compound & space group & theory & result \\
\hline
ScNb5Mo6 & Immm & DFT-r2SCAN & average Bader charge of Sc 1.36 e; average Bader charge of Nb 0.51 e; average Bader charge of Mo -0.65 e \\
Ni$_2$Mg$_2$Ge$_3$ & C2/m, monoclinic & DFT-r2SCAN & average Bader charge of Mg 1.59 e; average Bader charge of Ni -0.83 e; average Bader charge of Ge -0.51 e \\
Pt$_2$CaSi$_2$ & P4/nmm, tetragonal & DFT-r2SCAN & average Bader charge of Ca 1.43 e; average Bader charge of Pt -1.66 e; average Bader charge of Si 0.94 e \\
FeY$_2$La & Pnma, orthorhombic & DFT-r2SCAN & average Bader charge of La 0.47 e; average Bader charge of Y 0.90 e; average Bader charge of Fe -2.25 e \\
C12H12Cl4N2O2U & P-1 & r²SCAN+rVV10 & average Bader charge of N -1.35 e; average Bader charge of H 0.19 e; average Bader charge of U 2.88 e; average Bader charge of C 0.17 e; average Bader charge of O -0.93 e; average Bader charge of Cl -0.68 e \\
CrN & Immm, orthorhombic & DFT-r2SCAN & average Bader charge of Cr 1.61 e; average Bader charge of N -1.61 e \\
ZnZr$_2$La & P4mm, tetragonal & DFT-r2SCAN & average Bader charge of La 0.64 e; average Bader charge of Zr 0.31 e; average Bader charge of Zn -1.06 e \\
MnCa$_3$N$_4$ & Pmn2$_1$, orthorhombic & DFT-r2SCAN & average Bader charge of Ca 1.46 e; average Bader charge of Mn 1.63 e; average Bader charge of N -1.50 e \\
InGeF$_3$ & P2$_1$/m, monoclinic & r²SCAN+rVV10 & average Bader charge of In 0.94 e; average Bader charge of Ge 1.43 e; average Bader charge of F -0.79 e \\
In$_2$MgCa & Fm-3m, cubic & DFT-r2SCAN & average Bader charge of Ca 1.28 e; average Bader charge of Mg 1.42 e; average Bader charge of In -1.35 e \\
MgK$_4$H$_6$ & P4/mnc, tetragonal & DFT-r2SCAN & average Bader charge of K 0.80 e; average Bader charge of Mg 1.64 e; average Bader charge of H -0.80 e \\
AgAu3Al & P21/c & DFT-r2SCAN & average Bader charge of Ag 0.17 e; average Bader charge of Au -0.71 e; average Bader charge of Al 1.97 e \\
SrGa5 & I4/mmm & DFT-r2SCAN & average Bader charge of Sr 1.36 e; average Bader charge of Ga -0.27 e \\
FeMn$_2$V$_8$ & C2/m, monoclinic & DFT-r2SCAN & average Bader charge of V 0.38 e; average Bader charge of Mn -0.90 e; average Bader charge of Fe -1.21 e \\
AlSe & P-6m2, hexagonal & r²SCAN+rVV10 & average Bader charge of Se -1.49 e \\
Ba4Ag2Ga & R-3m & DFT-r2SCAN & average Bader charge of Ba 1.05 e; average Bader charge of Ag -1.39 e; average Bader charge of Ga -1.43 e \\
TaCoIrCu & F-43m & DFT-r2SCAN & average Bader charge of Ta 1.47 e; average Bader charge of Co -0.13 e; average Bader charge of Ir -1.39 e; average Bader charge of Cu 0.04 e \\
In$_2$AgY$_3$ & P4/mmm, tetragonal & DFT-r2SCAN & average Bader charge of Y 1.49 e; average Bader charge of Ag -1.57 e; average Bader charge of In -1.46 e \\
V$_4$La$_{11}$O$_{26}$ & P-1, triclinic & r²SCAN+U & average Bader charge of La 2.17 e; average Bader charge of V 2.21 e; average Bader charge of O -1.26 e \\
ULi$_2$K$_2$Se$_4$ & C2/m, monoclinic & r²SCAN+rVV10 & average Bader charge of K 0.81 e; average Bader charge of Li 0.87 e; average Bader charge of U 1.97 e; average Bader charge of Se -1.33 e \\
Ta$_3$UK$_4$O$_{12}$ & Im-3m, cubic & r²SCAN+U & average Bader charge of K 0.84 e; average Bader charge of U 2.87 e; average Bader charge of Ta 3.03 e; average Bader charge of O -1.28 e \\
Pt$_6$Ba$_2$BAs & R-3m, rhombohedral & DFT-r2SCAN & average Bader charge of Ba 1.34 e; average Bader charge of Pt -0.49 e; average Bader charge of B 0.21 e; average Bader charge of As 0.05 e \\
C$_6$H$_3$N$_5$O$_6$ & Pca2$_1$, orthorhombic & r²SCAN+rVV10 & average Bader charge of C 0.53 e; average Bader charge of H 0.20 e; average Bader charge of O -0.49 e; average Bader charge of N -0.17 e \\
IrRu & Pmmn, orthorhombic & DFT-r2SCAN & average Bader charge of Ru 0.19 e; average Bader charge of Ir -0.19 e \\